First-principles data

* Zr3Nb2C5 (I4/mmm): PET-MAD-S 1.6 (machine-learned potential) C44 140.4 GPa, polycrystalline Poisson's ratio ν (Hill average) 0.210, speed of sound (longitudinal, polycrystalline) 8.052 km s⁻¹, transverse elastic wave velocity in the polycrystal 4.876 km s⁻¹, Debye temperature Θ_D from the average sound velocity 695.8 K
* Li2PbTa2O7 (I4/mmm): MACE-MPA-0 (machine-learned potential) C44 76.27 GPa
* Cu (Fm-3m): DFT-PBE C44 78.97 GPa, polycrystalline Poisson's ratio ν (Hill average) 0.340, speed of sound (longitudinal, polycrystalline) 4.882 km s⁻¹, transverse elastic wave velocity in the polycrystal 2.404 km s⁻¹, Debye temperature Θ_D from the average sound velocity 350.9 K [experimental value: C44 75.4 GPa (single crystal, 298 K, adiabatic), Poisson's ratio 0.33 (fcc, polycrystal), longitudinal speed of sound 5.01 km/s (approximate), transverse speed of sound 2.27 km/s (298 K), Debye temperature 315 K (3-layer polytype, calorimetric, Debye curve matched to heat capacity at half of 3R)]
* Ga2AsBi (P-4m2): PET-OMat-S (machine-learned potential) (remark: doubtful: the cell is unstable against strain in DFT) C44 32.99 GPa, polycrystalline Poisson's ratio ν (Hill average) 0.247, speed of sound (longitudinal, polycrystalline) 3.566 km s⁻¹, transverse elastic wave velocity in the polycrystal 2.068 km s⁻¹, Debye temperature Θ_D from the average sound velocity 223.6 K
* PtGe (F-43m), in the unit cell of SnGe: DFT-PBE C44 7.63 GPa
* ordered Si0.5Ge0.5 (I-4m2): Tersoff (force field) C44 68.22 GPa, polycrystalline Poisson's ratio ν (Hill average) 0.235, Vickers hardness predicted by an empirical model 8.378 GPa, speed of sound (longitudinal, polycrystalline) 6.385 km s⁻¹, transverse elastic wave velocity in the polycrystal 3.757 km s⁻¹, Debye temperature Θ_D from the average sound velocity 447.4 K
* Cd5HgS5Se (P3m1): PET-OMAD-S (machine-learned potential) C44 13.35 GPa, polycrystalline Poisson's ratio ν (Hill average) 0.377, speed of sound (longitudinal, polycrystalline) 3.797 km s⁻¹, transverse elastic wave velocity in the polycrystal 1.685 km s⁻¹, Debye temperature Θ_D from the average sound velocity 192.7 K
* ReMoO6 (P6/mmm): PET-OMAD-S (machine-learned potential) C44 55.64 GPa, polycrystalline Poisson's ratio ν (Hill average) 0.245, speed of sound (longitudinal, polycrystalline) 7.767 km s⁻¹, transverse elastic wave velocity in the polycrystal 4.511 km s⁻¹, Debye temperature Θ_D from the average sound velocity 608.5 K